At the B3LYP-D4/C-PCM with no outer waters level, [Ga(C6H5O7)(OH)(H2O)2]− in water (octahedral, singlet, ligand bound by 1 alcohol O and 2 carboxyl O, protonated at carboxyl O; ligand, in any protonation state: citrate) shows a bond length from Ga to the ligand's alcohol O of 1.932 Å, a Ga–O(carboxy) bond length, shortest of 2.010 angstrom, a maximum Ga–O(carboxyl) bond distance of 2.015 angstrom, a Ga–OOH distance of 1.876 angstrom, a min. Ga–water bond length of 2.089 angstrom and a longest Ga–OH2 bond length of 2.115 angstrom.